DFT results

Crystal	Space group	Case	Theory	Remark	Result
gas-phase reaction Al(N(CH3)2)(C2H5)2 → Al(N(CH3)2) + CH3CH2CH2CH3	-	-	optB88-vdW//PBE0-D3(BJ)	not checked against measurements	enthalpy change for the reaction at 298 K 89.3 kJ/mol
N on O's site in amorphous InGaZnO4 of low density (5.53 g/cm³)	-	at an O site originally bonded to Zn at 1.98 Å, In at 2.15 Å, In at 2.40 Å, In at 2.40 Å	hybrid DFT (HSE06)	a learned potential made the glass; not checked against measurements, and a related check on crystals missed; one site in one model	ΔE_rxn of O vacancy filling (½N2 reference, charge 0 → -1, E_F = E_C, negative when favored) 1.45 eV; ΔE_rxn of O vacancy filling (½N2 reference, charge +2 → -1, E_F = E_C, negative when favored) 1.56 eV
metallic silver	Fm-3m, No. 225	exchange of a solute Re atom with a neighboring Ag vacancy, 2.9 Å jump with fractional vector 0, 0.5, 0.5	r2SCAN + a wind-force scattering model	this method missed its lab check; the functionals differ widely; not relaxed in its magnetic state	K (= Z*_w·ρ, j ∥ jump direction, negative along the electron flow) -505 micro-ohm cm
solution-phase equilibrium [Pd(OH)3(H2O)]⁻ ⇄ [Pd(OH)4]²⁻ + H⁺ (solvent: water)	-	-	r2SCAN-D4/SMD//B3LYP-D4 with 12 explicit outer waters	the same calculation in ωB97M-V/SMD missed its lab check; the method's mean absolute error on like measurements is 2.6 log units	ionisation constant pKa at 25 °C 10.0
(20-25)[1-210] symmetric tilt grain boundary in hcp Zr	-	-	DFT (r2SCAN)	r2SCAN puts another bulk phase lower; may depend on the cell's size	r_void,max (void center to nearest nucleus) 2.27 Å
P21/c monoclinic phase of ZrO2 with Co dopants at 3.12% of cation sites and charge-neutralizing O vacancies at 1.56% of sites	-	stress-free, one quasi-random Zr31CoO63 cell	DFT (r2SCAN)	not checked against measurements	energy difference from the polar Pca2_1 phase, E − E(Pca2_1) -51.6 meV per formula unit
unpassivated, adsorbate-free p(2x2) Si(100) with asymmetric surface dimers	-	SiH3Cl adsorbed, 1.18 nm² cell	rev-vdW-DF2//r2SCAN+rVV10	this method missed its lab check on desorption	molecular adsorption energy (negative if bound) -0.47 eV
Σ7 (321)[-111] symmetric tilt grain boundary in CsCl-type IrAl	-	-	DFT (r2SCAN)	not checked against measurements	W_sep 3.54 J/m2
the reaction MoF6* → MoF5* + F* on Mo(110) precovered with 10.7 F per nm²	-	1.12 nm² cell	rev-vdW-DF2	this method missed its lab check on clean surfaces' barriers; the layer rearranges into a higher form than its reference, and a lower one may exist; the layer has a lower arrangement that the search missed; DFT didn't follow the whole path	activation barrier relative to the adsorbed reactant 0.29 eV
cyclo[C(C(C)(CH3))CHCC(C)CHCH]* + O* → cyclo[C(C(C)(CH2))CHCC(C)CHCH]* + OH* on Ru(10-11)	-	-	rev-vdW-DF2	-	length of the breaking C-H bond in the transition state 1.53 Å; length of the forming H-O bond in the transition state 1.12 Å; abs(ν_imag) at the TS, rigid slab 922 cm⁻¹; total net Bader charge of the adsorbed species in the TS geometry -2.16 e; ZPE difference between transition state and initial state -0.15 eV
Si32P4O74 model of phosphosilicate glass with one phosphorus atom per eight silicon atoms	-	one Cl2 molecule, at one cell's bottleneck, in a ring of 8 Si, 1 P and 9 O atoms, centred 2.17 Å from the nearest atom of the undisturbed glass, closest contact Cl to O 2.72 Å	r2SCAN+rVV10	not checked against measurements; the glass is a bond-switching model	energy barrier for permeation from the gas phase to the highest saddle point on the most favourable path through the glass 1.13 eV; bottleneck energy of the easiest diffusion path through the glass, relative to the most stable site 1.57 eV; zero-point contribution to the permeation barrier 0.04 eV
TaCl + F⁻ channel of DEA to gaseous TaFCl	-	-	PBE0-D3(BJ)//ωB97X-D3(BJ)	not checked against measurements; includes a large, rough spin-orbit shift; a ground state's spin is unsure	0 K thermochemical limit for the reaction 3.50 eV
Fe in place of Ti paired with a vacancy of O at the 180° domain wall on (100) in tetragonal PbTiO3	-	with a and b clamped to SrTiO3, charge +1, defect at (0.5, 0.5, 0.5) and (0, 0.5, 0.5) of the non-polar parent's cell, one defect per 65 Å² of wall, wall moving held flat	LDA on r2SCAN+rVV10 geometries	not checked against measurements; may not be converged with the cell's length	total barrier to moving the same area of domain wall with no defect present 0.360 eV
m-hafnium(IV) oxide	-	lithium interstitial, charge +1, no free-carrier scattering, 1e20 defects/cm³, averaged over directions	r2SCAN + T-matrix and Boltzmann transport	this method missed its lab check on dopants that give free carriers; the defect's scattering is probably a little low; the host's anharmonic force constants fit less well than usual	phonon heat conductivity at a temperature of 200 K 18.6 W m⁻¹ K⁻¹; phonon heat conductivity at a temperature of 400 K 8.91 W m⁻¹ K⁻¹; phonon heat conductivity at a temperature of 600 K 6.07 W m⁻¹ K⁻¹
amorphous Al2O3 with 7.2 OH per nm²	-	reaction Mo(MeCp)(CO)2(NO) → Mo(MeCp)(CO)(NO)* + CO (Mo(MeCp)(CO)2(NO) = dicarbonyl(methylcyclopentadienyl)(nitrosyl)molybdenum) at a full inhibitor layer of bis(dimethylamino)dimethylsilane (bound by SiMe2(NMe2)2 + H* → SiC4H12N* + C2H7N; 1.8 per nm²), less one molecule per cell,, 1.11 nm² cell	rev-vdW-DF2//r2SCAN+rVV10	not checked against measurements; one patch of a glass that a learned potential made; the slab has a lower form	final-state energy with products adsorbed, relative to reactants at infinite separation -0.04 eV; overall energy change of reaction from isolated reactants to isolated products 0.03 eV
CH2CHCH2 adsorbed on Si-terminated IrSi(011) (axes b < a < c)	-	-	rev-vdW-DF2	-	net atoms-in-molecules (AIM) charge of the adsorbate -1.23 e; adsorbate-induced work function change, one adsorbate per 1.57 nm² -0.23 eV; highest harmonic vibrational frequency of the adsorbate 3004 cm⁻¹